DFT results

wurtzite cadmium monosulfide (P63mc), cadmium interstitial (Cd_i)
functional: DD-RSH-CAM
remark: further charges may be stable
(+2/+1) CTL above the VBM: 2.38 eV
(+2/+1) CTL below the CBM: 0.44 eV
(+1/0) CTL above the VBM: 2.59 eV
(+1/0) CTL below the CBM: 0.23 eV

(0001)-oriented HfMoP surface (P-62m), outermost layer Mo3P2, subsurface Hf3P
functional: r²SCAN
E_vac − E_F: 4.1 eV